Calculated properties

| Compound | System | Method | Length of the C–H bond [Å] | Length of the C–O bond [Å] | Height along the surface normal, measured from the adsorbate-free slab's topmost heavy atom [Å] |
|---|---|---|---|---|---|
| α-cristobalite SiO2(101) with 4.9 single silanols per nm² | C atom (in a molecule with no bond to the surface; bonded to 3 H and O) of intact adsorbed SiMe3(OMe), coverage 0.61 per nm² | r2SCAN+rVV10 | 1.09 | 1.43 | 1.7 |